Simulation summary

1. CH2 adsorbed on Al/Ni-terminated NiAl(110) precovered with 8.5 CH3 per nm², 0.94 nm² cell: rev-vdW-DF2 (remark: the layer rearranges into a higher form than its reference, and a lower one may exist) adsorbate net charge from Bader charge analysis -0.97 e, adsorption-induced work function change 0.16 eV, highest unscaled harmonic adsorbate frequency ω_max 2968 1/cm
2. near-interface O vacancy with H incorporated in an amorphous Al2O3/bixbyite In2O3(001) stack, 5.2 Å into the amorphous Al2O3 from interface 1: HISS (remark: one site in one model; the defect moves or rebonds away from this site; the passivant doesn't stay bonded at the defect; includes a wider rearrangement of the stack; not checked against measurements) binding energy with respect to free atomic hydrogen for a Fermi level at the conduction-band edge of bixbyite-type In2O3 (positive means favourable) 4.88 eV
3. fragmentation of adsorbed SiCl3N(CH3)2 into N(CH3)2 and SiCl3 adspecies on Si-terminated Mo5Si3(110): RPBE//rev-vdW-DF2 (remark: only an estimate, as no saddle converged; further bonds break past the saddle; the reactant is unbound in this method, so this means little) activation barrier relative to the adsorbed reactant 1.05 eV
4. free-standing (100) slab of antipolar orthorhombic (Pbca) ZrO2 with 3 cation layers, indexed on a 10.1 × 5.3 × 5.1 Å cell, bare: PBEsol on r2SCAN+rVV10 geometries (remark: not checked against measurements) energy of the parent bulk crystal relative to the bulk monoclinic (P21/c) phase 41.0 meV per cation
5. hexagonal TaN (tantalum nitride) [P-6m2, No. 187], free-standing [2-1-10] nanowire (d = 0.75 nm), 12 atoms per repeat, as Ta6N6: r²SCAN (remark: not checked against measurements; magnetic here, unlike the bulk, perhaps spuriously) excess energy with respect to bulk at 0 K 1.235 eV/atom, excess energy per unit nominal surface area at 0 K 3.44 J/m²
6. chlorine incorporated in place of oxygen in an amorphous In-Zn-O network (In-to-Zn ratio of 1 to 5), at an O site originally bonded to Zn at 1.94 Å, Zn at 1.94 Å, Zn at 2.03 Å, Zn at 2.14 Å, Fermi level at the conduction band minimum, against ½Cl2 and ½O2: HISS (remark: a learned potential made the glass; not checked against measurements; one site in one model; includes a lasting rearrangement of the glass) E^f (q = -1) 2.91 eV
7. W(110) (clean surface), reaction HfCp(NMe2)3 → Hf(C5H5)(NMe2)2* + NMe2* (HfCp(NMe2)3 = (cyclopentadienyl)tris(dimethylamido)hafnium), 1.13 nm² cell: RPBE//r2SCAN+rVV10 (remark: not checked against measurements) reaction energy with the products still adsorbed and the surface annealed, referenced to the separated reactants -0.21 eV
8. gas-phase abstraction Pt(CH3)2(cod) + CH3 → Pt(cyclo[CH2CH2CHCHCH2CHCHCH])(CH3)2 + CH4, cod: 1,5-cyclooctadiene: PW6B95-D3(BJ)//ωB97X-D3(BJ) (remark: the same calculation in ωB97M-V missed its lab check on transition metals' reaction enthalpies) ΔH of reaction at 298 K -76.0 kJ mol⁻¹